Computed values

[GGA-PBEsol] In4GaP4As (Imm2): bulk modulus = 67 GPa